Calculated properties

pristine Ag(111), C atom (in CH3; bonded to 3 H, and to Ag of the surface) of the adsorbed product of the step AlMe3 → AlMe2* + Me*, coverage 0.87 per nm²; r2SCAN on r2SCAN+rVV10 geometries (remark: the product may have lower forms); Bader effective charge of carbon in the ground state: -0.22 e; Bader charge of C with the core hole (hole charge included): -1.16 e; Bader electron gain ΔN of the adsorbate in response to core ionization (overestimates the transferred charge): 0.73
indium gallium oxide (amorphous, 2 In per 1 Ga), Ga atom (bonded to 4 O; 2.51 Å from the defect) at interstitial H (charge -1; as H on metal; nearest metals Ga at 1.8 Å, In at 1.9 Å, Ga at 2.5 Å, Ga at 2.9 Å and Ga at 3.1 Å); HSE06 on r2SCAN geometries (remark: such values missed their lab check; a learned potential made the glass; usually not the lowest form at this charge); C_Q(⁷¹Ga): -10.9 MHz
pristine Au(111), ordered monolayer of the thiol C6H5F9S (R-SH → RS* + ½ H2, R = 1H,1H,2H,2H-perfluorohexyl), 3.43 molecules per nm², 1 per cell; r2SCAN+rVV10 on rev-vdW-DF2 geometries (remark: not checked against measurements; without the metal adatoms that real thiolates bind; without the herringbone reconstruction); energy of reaction per attached molecule starting from the unfunctionalised substrate and the gas (negative if downhill): -1.20 eV
bond scission of adsorbed CH3N(C)CHCH(O)N(CH3)CH3 that gives CH3N(C)CHCH(O)N(CH2)CH3* and H* on cobalt (0001); RPBE//rev-vdW-DF2; activation energy (Ea) relative to the adsorbed reactant state: 1.19 eV
rhombohedral GaInZnO4 in No. 160, In-site Co; HSE06 (remark: this method missed its lab check on levels); zero-phonon line (ZPL) for hole capture at q = -1: 2.05 eV; relaxation energy for hole capture in charge state -1: 0.91 eV; average phonon energy for hole capture in charge state -1: 58 meV; lower bound on the HR factor for hole capture at charge -1: 15.6; classical barrier height Eb for nonradiative h⁺ capture at q = -1: 0.36 eV; emission peak energy for radiative hole capture in charge state -1: 1.14 eV
alpha-Al2O3, Al-site Zr next to Al-site La, charge 0, spin 1/2, about C3 symmetry, nucleus: La with 9 O at 2.15 to 2.95 Å, part of the defect, 3.04 Å from the atom with the most spin; HSE06 (remark: hardly checked against measurements for such a metal; the isotropic part lacks core polarization); A_iso(¹³⁹La): 2.65 MHz; anisotropic ¹³⁹La hyperfine coupling constant b (A∥ = a + 2b): 3.85 MHz
pristine Ta(110), ordered monolayer of the alkyne C12H5F17 (R-C≡CH → RCC* + ½ H2, R = 1H,1H,2H,2H-perfluorodecyl), 3.26 molecules per nm², 1 per cell; rev-vdW-DF2 (remark: this kind of calculation missed its lab check; such changes were mostly too negative); Φ_coated − Φ_uncoated: 0.53 eV
ZrSi2 in Cmcm, Cr migration by the vacancy mechanism, on Zr's site, paired with a vacancy of Zr, axes c < a < b; optB86b-vdW on r2SCAN geometries (remark: the same calculation in r2SCAN missed its lab check; may not be converged with the cell's size; an upper bound); Q at fixed vacancy concentration: 3.87 eV
structurally amorphous Ti36Si54C10, melt-quenched; PBEsol (remark: some light atoms bonded to each other; a learned potential made the glass); density of states at the Fermi level: 0.51 states/(eV atom)
interstitial O atom in the vicinity of the a-HfO2/a-Al2O3 interface, 1.8 Å into the amorphous HfO2 from interface 1, bonded to 2 Al + 1 O at charge +2, bonded to 4 Al at charge -2; HISS (remark: one site in one model; a metastable level in HSE06; not converged with the cell's size; its depth differs with its charge; the same calculation in HSE06 missed its lab check); Fermi level above the amorphous HfO2 VBM at which charge states -1 and -2 have equal formation energy: 1.55 eV
OH/H-terminated Si0.5Ge0.5(100) (OH on Si and H on Ge of each dimer, alternating sides along the row), Hf atom (in C8H25HfN4; bonded to 4 N, and to O of the surface) of reacted Hf(NMe2)4 (turned into C8H25HfN4 (with H from the slab, on O)), coverage 0.82 per nm²; r2SCAN ΔSCF on r2SCAN+rVV10 geometries (remark: not checked against measurements; one random arrangement of the alloy; other products may be lower; less sure for a transition metal in a compound); Hf 4f7/2 BE shift vs. Hf coordinated by 4 N in a free TDMAH molecule: -0.41 eV; Hf 4f7/2 core-level shift, initial-state term, relative to Hf with 4 N neighbors in gaseous Hf[N(CH3)2]4: 0.66 eV; screening contribution to the Hf 4f7/2 binding-energy shift relative to gas-phase tetrakis(dimethylamido)hafnium (Hf bonded to 4 N): -1.07 eV
non-crystalline In–Ga–Zn oxide with [In]:[Ga]:[Zn] = 2:1:1, O atom (bonded to 1 In, 2 Ga and 1 Zn at 1.89 to 2.36 Å), defect-free, quenched sample 8; LAK on r2SCAN geometries (remark: such values missed their lab check; a learned potential made the glass); ¹⁷O quadrupole coupling constant (C_Q): -3.41 MHz
wurtzite GaN in P63mc, In on Ga's site next to Li on Ga's site, charge 0, spin 1, about C1 symmetry, nucleus: Ga with 4 N at 1.92 to 1.94 Å, 1.94 Å from the atom with the most spin; r2SCAN on HSE06 geometries (remark: the isotropic part lacks core polarization; in a test radical the isotropic part was over 25% off the all-electron value); isotropic hf interaction constant a of ⁶⁹Ga: -51.9 MHz; ⁶⁹Ga anisotropic hyperfine parameter b (A∥ = a + 2b): 0.91 MHz
bare C54-TiSi2(001), N atom (bonded to 2 C and Hf; one of 2 alike) of intact adsorbed Hf(NEtMe)4, coverage 0.64 per nm²; r2SCAN on r2SCAN+rVV10 geometries (remark: the thin slab distorts; the surface is metastable, as it has a lower form); Bader effective charge of nitrogen in the ground state: -1.26 e; CLS_max − CLS_min for N 1s over like atoms (initial state): 0.25 eV
amorphous In-Ga-Zn oxide (In:Ga:Zn = 3:1:1), Ga atom (with a share of the trapped electrons; neighbours O at 1.86, 1.93 and 1.93 Å; nearest metal Ga at 2.45 Å; 2.62 Å from the defect) at interstitial H (charge -1; as a hydroxyl; nearest metals Zn at 2.5 Å, In at 2.6 Å, In at 2.6 Å, Ga at 2.6 Å and In at 2.9 Å); r2SCAN (remark: a learned potential made the glass; metals trap two of the electrons, and in HSE06 such forms are almost never as stable as charge +1; includes a lasting rearrangement of the glass); sphere-projected s population difference for the same atom (defective minus defect-free): 0.11
ZnF2 (110), ligand transfer F* + Si(CH3)3(NMe2) → NMe2* + SiF(CH3)3, which hands NMe2 to a top Zn atom (originally bonded to 5 F), 1.65 nm² cell; r2SCAN+rVV10; change in zero-point energy from the adsorbed state to the transition state: -0.02 eV; ZPE correction to ETS (referenced to separated reactants): -0.03 eV; ZPE correction to E_ads before reaction: 0 eV; reaction ZPE change, ΔZPE_rxn (separated products minus separated reactants): 0.00 eV
gaseous PH(NEtMe)2, name: bis(ethylmethylamino)phosphine; binary-encounter-Bethe (BEB) theory on Hartree-Fock orbitals with an ωB97M-V threshold (remark: this method missed its lab check); maximum total EI cross section: 24.1 Å²
gallium zinc oxide (amorphous, 1 Ga per 1 Zn), O atom (bonded to 2 Ga and 2 Zn; 3.73 Å from the defect) at interstitial H (charge +1; as a hydroxyl; nearest metals Ga at 2.4 Å, Zn at 2.6 Å, Ga at 3.2 Å, Zn at 3.4 Å and Zn at 3.6 Å); HSE06 on r2SCAN geometries (remark: such values missed their lab check; a learned potential made the glass; includes a lasting rearrangement of the glass); ¹⁷O quadrupole coupling constant (C_Q): 3.22 MHz
indium zinc oxide (amorphous, 1 In per 2 Zn), O atom (bonded to 2 In and 2 Zn; 3.56 Å from the defect) at an O vacancy (charge 0; the missing O was bonded to 1 In and 3 Zn; nearest metals Zn at 1.5 Å, Zn at 1.7 Å, Zn at 1.8 Å, In at 2.8 Å and In at 2.9 Å); r2SCAN (remark: such values missed their lab check; a learned potential made the glass); ¹⁷O quadrupole coupling constant (C_Q): 3.01 MHz; asymmetry parameter of the nuclear quadrupole interaction: 0.56
trigonal Al3Cu2 in No. 164, free-standing 1.23 nm thick (11-20) film, 6 atomic layers, 300 K, current along [0001]; r2SCAN (remark: not checked against measurements); conductance per unit width in the ballistic limit (Fermi energy shifted by -0.2 eV): 8.00 G₀/nm; conductance per unit width in the ballistic limit (Fermi energy shifted by -0.1 eV): 8.29 G₀/nm; conductance per unit width in the ballistic limit (Fermi energy shifted by +0.1 eV): 8.01 G₀/nm; conductance per unit width in the ballistic limit (Fermi energy shifted by +0.2 eV): 8.11 G₀/nm
bare Al(111) surface, band of the symmetric C-H stretch of CH3 bonded to Si (2 modes per cell) at the reacting site after the step SiMe3* → SiMe2* + Me* (earlier: SiMe3(NMe2) dissociates at its bond to NMe2), 1.1 nm² cell; PBEsol (remark: such values missed their lab check in r2SCAN+rVV10; the product may have lower forms); harmonic band position averaged over modes with intensities as weights: 2918 cm⁻¹
unsupported AlN(110) film (NaCl structure, Fm-3m, 10 cation layers), 2×2 cell, with 5 H2O taken up on each face per 46 Å² cell; one-shot HSE06 on r2SCAN+rVV10 orbitals and geometries (remark: this method missed its lab check; some molecules are loosely bound and turn easily; sensitive to the arrangement of H; the k-mesh can miss a band edge); mean bulk-based ionization potential (IP) of the top and bottom surfaces: 3.49 eV
Y2Si2O7 in non-crystalline form, one He atom, at one cell's bottleneck, in a ring of 3 Y, 3 Si and 6 O atoms, centred 1.92 Å from the nearest atom of the undisturbed glass, closest contact He to O 2.19 Å; transition-state theory on r2SCAN+rVV10 (remark: not checked against measurements; a learned potential made the glass; uncertain by an order of magnitude or more; a real film may be far more permeable); common logarithm of that cell's permeation coefficient in mol/(m s Pa) for a dilute gas at 25 °C: -27.9; common logarithm of that cell's permeation coefficient in mol/(m s Pa) for a dilute gas at 200 °C: -22.5; common logarithm of that cell's permeation coefficient in mol/(m s Pa) for a dilute gas at 400 °C: -19.8; common logarithm of that cell's permeation coefficient in mol/(m s Pa) for a dilute gas at 900 °C: -17.0
low quartz (SiO2), O-site S next to Si-site Hf, charge 0; r2SCAN; Bader atomic charge at a single O site (distance to defect centre: 4.2 Å): -1.62 e; Bader atomic charge at a single Si site (distance to defect centre: 5.0 Å): 3.23 e